Q: What does rev-vdW-DF2 on r²SCAN+rVV10 geometries give for the reaction Si-O + NH3 → Si-NH2 + H-O of one molecule with one Si-O bond in ordinary-density a-SiO<sub>2</sub> constructed with a bond-switching algorithm (at the bond with the lowest-energy activated complex found) (remark: barely checked against measurements; the glass is a bond-switching model; probably about 0.2 eV too low, to judge by coupled cluster on molecules)?
A: The barrier height from the molecule's lowest-energy configuration adjacent to the bond is 0.95 eV.

Task: estimate the rev-vdW-DF2 result for Al(Me-amd) adsorbed on Ir(111) (Me-amd: N,N'-dimethylacetamidinate).
Answer: Bader charge on the adsorbate (net) 1.39 e, work-function difference between the surface with and without the adsorbate, one adsorbate per 1.03 nm² -1.71 eV and highest unscaled harmonic adsorbate frequency ω<sub>max</sub> 3054 cm⁻¹

Q: What does TASK on r²SCAN geometries give for Si<sub>3</sub>Ge:P (host space group P-4m2, [P] = 3.8×10²⁰ cm⁻³, 3.12% of Ge sites) (non-SOC calculation, ordered alloy host at its undoped r2SCAN lattice constants, periodic neutral impurity array) (remark: not checked against measurements)?
A: The number of conduction-band electrons per donor is 1.

Task: estimate the ωB97M-V//ωB97X-D3(BJ) result for gas-phase InF(OH)⁺ production via e⁻ + InF(OH)<sub>2</sub> → InF(OH)⁺ + OH + 2e⁻ (remark: not checked against measurements).
Answer: thermochemical reaction threshold ΔE(0 K) 11.79 eV

Task: estimate the harmonic transition-state theory on optB88-vdW//rev-vdW-DF2 result for dissociation of adsorbed Si<sub>2</sub>H<sub>6</sub> into 2 adsorbed SiH<sub>3</sub> on the Si-terminated CoSi<sub>2</sub>(111) surface (remark: the same calculation in rev-vdW-DF2 missed its lab check on barriers; an adsorbed state has a lower form, perhaps behind a barrier).
Answer: log₁₀ of the forward rate constant k<sub>f</sub> (s⁻¹) at 200 °C 2.4, log₁₀ of the forward rate constant k<sub>f</sub> (s⁻¹) at 300 °C 4.0 and log₁₀ of the forward rate constant k<sub>f</sub> (s⁻¹) at 400 °C 5.1

Q: What does HSE06+rVV10 on r²SCAN+rVV10 geometries give for single Sn atom on a suspended 1T-PtSe<sub>2</sub> monolayer containing a single Pt vacancy (remark: the same calculation in r2SCAN+rVV10 missed its lab check; may not be converged; the atom pulls one of the sheet's from its place)?
A: The energy at the penetration transition state, referenced to the free atom is -2.96 eV and the energy difference between the penetration transition state and an adatom on the pristine sheet, positive if the transition state is higher is -1.36 eV.

Q: What does transition-state theory on r²SCAN+rVV10 give for the reaction Si-O + H2O → Si-OH + H-O of one molecule with one Si-O bond in amorphous SiO_x (x = 1.75) in a supercell of composition Si<sub>40</sub>O<sub>70</sub> (one typical bond, r = 1.62 Å, θ(Si–O–Si) = 127°, nearest neighbors of attacked Si: 4 O, of leaving O: 2 Si) (remark: not checked against measurements; the glass is a bond-switching model; may be several orders of magnitude too high; no tunnelling or back reaction)?
A: The base-10 logarithm of the unimolecular rate constant in s⁻¹ for reaction of the pre-reactive complex at 25 °C is -15.9 and the log10 per-bond rate (s⁻¹, equilibrated with 1 bar of gas, 25 °C) is -16.2.

Q: What does ωB97M-V/SMD//B3LYP-D4 give for the first transition state in the aqueous oxidation of the Si-Si bond of Si(SiH3)2(OH)-SiH3 (a cluster model of silicon) by HO2⁻ (3 further explicit waters, etchant at 1 mol/L, multistep oxidation; at this point: Si-O forms)?
A: The WBI of the Si–Si bond to the leaving group is 0.89, the intrinsic atomic orbital partial charge on the central silicon atom is 0.60 e, the net atomic charge of the leaving Si from IAO population analysis is 0.28 e and the WBI(Si–O, forming) is 0.19.